First-principles data

[r2SCAN with the gap of HSE06, with independent particles] Y₂AlTeSeBr₅ (space group C2): film's extinction coefficient k at 193 nm = 1.14, film's refractive index n at 193 nm = 2.13
[r2SCAN+U] BaMnFeF₇ (space group P2₁/c): bulk modulus = 58 GPa
[DFT-r2SCAN] V₃W₆Mo₂ (space group C2/m), (11-1)-oriented surface: surface energy = 3.7 J/m2
[DFT-r2SCAN] Nb₆RhAl (space group Pm-3), (321)-oriented surface: surface energy = 2.5 J/m2